First-principles data

formula	case	theory	remark	standard deviation of the complete electron paramagnetic resonance line shape from hyperfine coupling to indium, gallium and hydrogen nuclei [mT]	overall ESR hyperfine broadening from In, Ga and H nuclei (standard deviation σ, single dominant nucleus excluded) [mT]	spin participation ratio (as a fraction of a cell of about 170 atoms)
InGaZnO$_4$ in a low-density amorphous state at 5.24 g/cm³	O vacancy (charge +1; the missing O was bonded to 2 Ga and 2 Zn; nearest metals Ga at 1.7 Å, Ga at 1.9 Å, Zn at 2.5 Å, Zn at 3.3 Å and Zn at 3.7 Å)	HSE06 on r2SCAN geometries	not checked against measurements; a learned potential made the glass; this form is never the stable one in HSE06	50.2	29.5	0.044